Simulation summary

Compound & System & Method & Closest bonding distance of adsorbate Al to surface Cu [angstrom] \\
\hline
AlBr$_3$ adsorbed on the clean Cu(111) surface & coverage 1.14 per nm², intact & rev-vdW-DF2 & 2.44 \\